DFT results

When In2 La6 N1 O1 (Fm-3m) is calculated with r²SCAN+rVV10, the La-site Vzz is -17.2 ×10²¹ V/m², the EFG asymmetry parameter η at the La site is 0.00, the size of the La NMR quadrupolar coupling CQ is 85.5 MHz, the highest La NQR frequency is 18.3 MHz, the In-site Vzz is 0.00 ×10²¹ V/m² and the O-site Vzz is 0.00 ×10²¹ V/m².